[DFT-PBEsol] SiC (P63/mmc), (10-10) surface, 7.4 Å film: surface energy = 3.3 J/m²; vs experiment: SiC (hexagonal, P63mc): mean surface energy = 3 J/m²
[DFT (LDA)] WZ InP, (10-10) face, 3.6 Å thick film: surface energy = 0.6 J/m²; vs experiment: InP (F-43m): surface energy = 0.86 J/m² (single crystal, (110) face, indentation bend fracture)
[revPBE] La2Sb (I4/mmm), (100) face, 9.3 Å thick film (remark: doubtful: it includes the strain energy of another functional's geometry): surface energy = 0.8 J/m²
[PET-OMat-S (machine-learned potential)] TiW2 (C2/m), (100) face, 7.8 Å thick film: surface energy = 2.8 J/m²
[AM05] ordered Ge0.5Si0.5C (R3m), (11-20) face, 7.9 Å thick film (remark: doubtful: it includes the strain energy of another functional's geometry): surface energy = 2.1 J/m²
[DFT-PBE] full-Heusler VMn2Al, (110) face, 8.2 Å thick film (remark: doubtful): surface energy = 2.4 J/m²
[DFT-PBEsol] AuBe (P213), (001) surface, 9.3 Å film: surface energy = 1.3 J/m²
[DFT-PBEsol] Hf2CSi (Imm2), (100) face, 6.2 Å thick film: surface energy = 2.0 J/m²